{"compound": "MgZn2O3", "space_group": "I-4m2", "system": "neutral Mg vacancy, under -2.4% of biaxial strain in the (001) plane, 30-atom cell", "method": "RPBE", "total spin magnetic moment of the cell [μB]": 1.944, "highest spin moment of any atom [μB]": 0.213}
{"compound": "ZrTiSi2 (010)", "space_group": "P2_1/m", "system": "5.6 Å thick", "method": "DFT-LDA", "surface formation energy [J/m^2]": 2.19}
{"compound": "ZrN (10-10)", "space_group": "P6_3/mmc", "system": "5.5 Å thick", "method": "DFT-LDA", "remark": "doubtful: it includes the strain energy of another functional's geometry", "surface formation energy [J/m^2]": 2.50}
{"compound": "Ba3Sr2Ta2Nb2O15", "space_group": "P3m1", "system": "neutral vacant O site (site 2 of 5), 24-site supercell", "method": "DFT (PBEsol)", "calculated largest energy gap near the Fermi level [eV]": 2.360, "calculated highest occupied to lowest unoccupied eigenvalue gap [eV]": 0.058}